First-principles data

Compound & Method & Remark & log10 k_des (s⁻¹) at 200 °C & log10 k_des (s⁻¹) at 300 °C & log10 k_des (s⁻¹) at 400 °C \\
\hline
CH2CO on Ru(10-11) & detailed balance with unit sticking on RPBE//rev-vdW-DF2 & the same calculation in rev-vdW-DF2 missed its lab check on binding energies & 3.0 & 5.6 & 7.5 \\